DFT results

the reaction COOH* → CO2* + H* on Ni-terminated δ-Ni2Si(100) (axes b < a < c) / r2SCAN+rVV10//rev-vdW-DF2 (remark: the same calculation in rev-vdW-DF2 missed its lab check) / barrier height from the adsorbed reactant to the transition state 1.23 eV
a free-standing (210) film of 4 cation layers cut from brookite (Pbca) TiO2, indexed on a 9.2 × 5.4 × 5.1 Å cell, bare / PBEsol on r2SCAN+rVV10 geometries (remark: not checked against measurements; these methods wrongly put other TiO2 phases below rutile) / energy above the bulk P42/mnm rutile phase 182.4 meV per cation / total energy of the uncleaved crystal relative to that of bulk rutile (space group P42/mnm) -41.9 meV per cation
the reaction HCOOH* → HCOO* + H* on Ru(0001) / r2SCAN+rVV10//rev-vdW-DF2 (remark: not checked against measurements) / reaction energy for separately adsorbed reactants and products -1.23 eV
gaseous RuF3(OH), name: trifluoro(hydroxo)ruthenium / ωB97M-V without VV10//ωB97X-D3(BJ) (remark: a ground state's spin is unsure) / dipole moment 2.33 D